crystal	theory	remark	result
*HN(CH3)2 → *CH3NHCH2 + *H on CoSi2(111) (Si-terminated)	harmonic transition-state theory on RPBE//rev-vdW-DF2	-	log10(k1/s⁻¹), forward step, T = 200 °C -1.4; log10(k1/s⁻¹), forward step, T = 300 °C 1.0; log10(k1/s⁻¹), forward step, T = 400 °C 2.7; log10(k_rev/s⁻¹) at 300 °C, per site at unit coverages 5.1; log10 of the reaction probability per gas-surface collision at 300 °C -12.7
CH3C(C)CHC(CH3)CH2O* dissociation to CH3C(C)CHC(CH3)CHO* + H* at the (0001) surface of ruthenium	harmonic transition-state theory on optB88-vdW//rev-vdW-DF2	the same calculation in rev-vdW-DF2 missed its lab check on barriers	log10(k1/s⁻¹), forward step, T = 200 °C 7.1; log10(k1/s⁻¹), forward step, T = 300 °C 8.2; log10(k1/s⁻¹), forward step, T = 400 °C 9.0; log10(k_rev/s⁻¹) at 300 °C, per site at unit coverages 4.3
reaction NbCp(CO)2* → NbCp(CO)* + CO* on Si-terminated NbSi2(10-12)	harmonic transition-state theory on RPBE//rev-vdW-DF2	the surface itself rearranges	log10(k1/s⁻¹), forward step, T = 200 °C 7.4; log10(k1/s⁻¹), forward step, T = 300 °C 8.3; log10(k1/s⁻¹), forward step, T = 400 °C 9.0; log10(k_rev/s⁻¹) at 300 °C, per site at unit coverages 3.4
CHCC* dissociation to CCC* + H* at the (111) surface of nickel	harmonic transition-state theory on r2SCAN+rVV10//rev-vdW-DF2	the same calculation in rev-vdW-DF2 missed its lab check on barriers	log10(k1/s⁻¹), forward step, T = 200 °C 2.6; log10(k1/s⁻¹), forward step, T = 300 °C 4.5; log10(k1/s⁻¹), forward step, T = 400 °C 5.9; log10(k_rev/s⁻¹) at 300 °C, per site at unit coverages 6.9
surface reaction TiBr4(ads) + AlCl2(ads) → AlBrCl2(ads) + TiBr3(ads) on Al-terminated Al3Ti(110)	harmonic transition-state theory on RPBE//rev-vdW-DF2	the program warned about an electronic state	log10 of the forward rate constant in s⁻¹ at 200 °C, per site at unit coverages 8.6; log10 of the forward rate constant in s⁻¹ at 300 °C, per site at unit coverages 9.2; log10 of the forward rate constant in s⁻¹ at 400 °C, per site at unit coverages 9.7; log10(k_rev/s⁻¹) at 300 °C, per site at unit coverages 8.7
dissociation step *Rh(CH3)(CO)2 → *Rh(CO)2 + *CH3 on the (211) facet of Rh	harmonic transition-state theory on optB88-vdW//rev-vdW-DF2	the same calculation in rev-vdW-DF2 missed its lab check on barriers	log10(k1/s⁻¹), forward step, T = 200 °C 12.7; log10(k1/s⁻¹), forward step, T = 300 °C 12.8; log10(k1/s⁻¹), forward step, T = 400 °C 12.8; log10(k_rev/s⁻¹) at 300 °C, per site at unit coverages 10.4
bond scission in adsorbed SiH3Cl yielding SiH3* + Cl* on the Si/Ti-terminated (131) plane of the C54 polymorph of TiSi2 (Miller indices for a < b < c)	harmonic transition-state theory on RPBE//rev-vdW-DF2	it probably has a faster way to split	log10(k1/s⁻¹), forward step, T = 200 °C 10.6; log10(k1/s⁻¹), forward step, T = 300 °C 11.0; log10(k1/s⁻¹), forward step, T = 400 °C 11.3; log10(k_rev/s⁻¹) at 300 °C, per site at unit coverages 0.4; log10 of the reaction probability per gas-surface collision at 300 °C -0.1
surface reaction Mo(NH)Br3(ads) → MoBr3(ads) + NH(ads) on Mo/N-terminated β-Mo2N(001)	harmonic transition-state theory on optB88-vdW//rev-vdW-DF2	the same calculation in rev-vdW-DF2 missed its lab check on barriers; the program warned about an electronic state; a reactant or product has no intact minimum	log10(k1/s⁻¹), forward step, T = 200 °C 2.3; log10(k1/s⁻¹), forward step, T = 300 °C 4.2; log10(k1/s⁻¹), forward step, T = 400 °C 5.5